{"formula": "gaseous La(SH)2⁻", "case": "singlet, anion of: bis(sulfanyl)lanthanum", "xc": "B2GP-PLYP-D3(BJ)//ωB97X-D3(BJ)", "remark": "a ground state's spin is unsure", "ΔE(singlet → triplet) excluding zero-point energy [eV]": 0.40}
{"formula": "gaseous Ta(NMe2)3", "case": "name: tris(dimethylamido)tantalum", "xc": "ωB97M-V//ωB97X-D3(BJ)", "ΔE(singlet → triplet) excluding zero-point energy [eV]": 0.34}
{"formula": "gaseous ZrCp2Me⁻", "case": "singlet, anion of: bis(cyclopentadienyl)(methyl)zirconium", "xc": "r2SCAN-D4//ωB97X-D3(BJ)", "remark": "a ground state's spin is unsure", "ΔE(singlet → triplet) excluding zero-point energy [eV]": -0.10}
{"formula": "gaseous WSF2", "case": "name: difluorosulfidotungsten", "xc": "PBE0-D3(BJ)//ωB97X-D3(BJ)", "ΔE(singlet → triplet) excluding zero-point energy [eV]": 0.12}
{"formula": "gaseous OsOCl2", "case": "name: dichlorooxoosmium", "xc": "ωB97M-V//ωB97X-D3(BJ)", "ΔE(singlet → triplet) excluding zero-point energy [eV]": 0.32}
{"formula": "gaseous Mg(allyl)⁺", "case": "singlet, cation of: (allyl)magnesium", "xc": "ωB97M-V//ωB97X-D3(BJ)", "ΔE(singlet → triplet) excluding zero-point energy [eV]": 0.56}
{"formula": "gaseous Mo(O)Et⁺", "case": "singlet, rearranged, cation of: ethyloxomolybdenum", "xc": "r2SCAN-D4//ωB97X-D3(BJ)", "remark": "a ground state's spin is unsure", "ΔE(singlet → triplet) excluding zero-point energy [eV]": -0.10}
{"formula": "gaseous RuBr4", "case": "name: ruthenium tetrabromide", "xc": "B2GP-PLYP-D3(BJ)//ωB97X-D3(BJ)", "ΔE(singlet → triplet) excluding zero-point energy [eV]": 0.41, "E_elec(quintet) − E_elec(singlet) [eV]": 0.40}